## dimerized Si(100)-(2×1) with one terminal Si-F bond per dimer atom, etch step (*O)2(*SiF)SiF + HF(g) → (*O)2SiF2 + *SiHF (HF breaking the Si-Si dimer bond; O inserted in two of its back bonds), in-plane cell area of 1.18 nm²
transition-state theory on rev-vdW-DF2//r2SCAN+rVV10 results
remark: r2SCAN+rVV10 missed its lab check on barriers
log base 10 of the number of barrier crossings per second per open site from the gas at 25 °C and 1 Torr: -17.0
log base 10 of the number of barrier crossings per second per open site from the gas at 250 °C and 1 Torr: -8.5
log base 10 of the number of barrier crossings per second per open site from the gas at 600 °C and 1 Torr: -3.8
log10 of the rate constant in s⁻¹ for passage from the adsorbed state through the TS at 25 °C: -11.0
log10 of the rate constant in s⁻¹ for passage from the adsorbed state through the TS at 250 °C: -1.0

## 1T-HfS2 (space group P-3m1), interstitial P
DD-RSH-CAM results
nearest-neighbor P-S distance (charge state -1): 2.09 Å

## shorted FeCAP made of (001)-oriented Pca21 Hf₀.₅Zr₀.₅O₂ and (111)-oriented, titanium-terminated TiN electrodes, thickness: 6 cation planes, alloy: ordered, electrodes: TiN (B1) strained to the film, model: abrupt single-domain, P reference: cubic fluorite
spin-polarized r2SCAN+rVV10 on geometries relaxed without spin results
remark: the same calculation in r2SCAN+rVV10 missed its lab check; the film is so thin that its interfaces distort its middle; includes any change in the interface's bonding
change in the interfacial barrier E_C − E_F on ferroelectric switching (P away from minus toward the electrode): 0.31 eV

## B2 C2 La1 (space group P4/mbm), relaxed using the r2SCAN functional
LAK results
⟨v_F⟩: 7.91 ×10⁵ m/s

## hydrolytic cleavage of the silicon–nitrogen bond of the SiBN model compound Si(OH)₃-NHBH₂ by H2O in an aqueous medium, neat H₂O, associative path, 3 added explicit H₂O
PBE0-D3(BJ)/SMD//B3LYP-D4 results
remark: this method missed its lab check; the change with temperature is unreliable; ωB97M-V's Si-N barriers are far below those from measured etch rates
log₁₀(k_TST/s⁻¹) per bond (pure H₂O, 80 °C): -4.0
log₁₀(k_TST/s⁻¹) per bond (pure H₂O, 160 °C): -2.6

## O on As's site in free-standing monolayer arsenene (buckled honeycomb)
rev-vdW-DF2 results
stable charge state at midgap Fermi level: 0.00 e

## (Ca, Zr)-codoped GaN in the rocksalt structure (25% and 25% of cation sites, respectively), cell and ions relaxed to zero stress, single Ga₂₄Ca₁₂Zr₁₂N₄₈ SQS cell
r²SCAN results
remark: not checked against measurements
a: 4.590 Å

## the 180° domain wall on (010) in polar orthorhombic (Pca21) Hf0.750Ti0.250O2, with the tetragonal pattern kept and the polar layers in register, one random arrangement of 216 sites
r2SCAN+rVV10 results
mean bond length d_av of Hf away from the domain wall: 2.087 Å
mean bond length d_av of Ti away from the domain wall: 1.988 Å
mean bond length of Hf at the wall: 2.125 Å
mean bond length of Ti at the wall: 2.009 Å

## a-Al₂O₃-coated a-In₃GaZn₂O₈, O atom (bonded to 1 H at 1.00 Å, 1 Zn at 2.11 Å and 2 In at 2.17 to 2.21 Å; bonded to the added H; 7.3 Å into the amorphous In3GaZn2O8 from the interface) at an O vacancy with added 2 H (charge +2; 6.0 Å into the amorphous In3GaZn2O8 from the interface) in a stack
HSE results
remark: one small model of the interface; includes a wider rearrangement of the stack; the passivant doesn't stay bonded at the defect
ground-state O partial charge from intrinsic atomic orbitals: -0.84 e

## HfIr3 (space group Pm-3m)
RPBE results
remark: not checked against measurements
ρ₀λ product (constant mean free path approximation): 8.24 ×10⁻¹⁶ Ω m²

## Mo1 Si2 (space group I4/mmm), unsupported (110) film with a thickness of 1.13 nm, made, 5 atomic layers thick, top surface covered by an ordered nitrogen overlayer at 5.6 atoms nm⁻², T = 300 K, current ∥ [11̄0]
PBEsol on rescaled r2SCAN geometries results
remark: not checked against measurements
Sharvin conductance per unit width: 3.95 G₀/nm
ballistic conductance per unit cross-sectional area: 0.271 ×10¹⁵ S/m²
Sharvin conductance per unit area relative to the bulk value: 2.23
σ/σ_bulk (same constant τ): 1.09
ballistic conductance relative to the clean film along the same crystal direction: 0.666

## α-cristobalite SiO₂(101) with 4.9 Q³ silanols/nm², O atom (in C4H11O3Si; bonded to C and Si) of the adsorbed product of the step O-Si(OEt)3* + H2O → O-Si(OH)(OEt)2* + EtOH (earlier: Si(OEt)4 binds at O-H and loses OEt as EtOH), surface coverage 0.61 nm⁻²
r2SCAN ΔSCF on r2SCAN+rVV10 geometries results
remark: not checked against measurements; the product may have lower forms
O 1s core-electron binding energy shift (ΔCEBE) relative to O bonded to C and Si in the free TEOS molecule: 0.37 eV
initial-state part of the O 1s shift (relative to O bonded to C and Si in gaseous Si(OEt)4): 0.85 eV
final-state (screening) part of the O 1s shift (relative to O bonded to C and Si in gaseous Si(OEt)4): -0.48 eV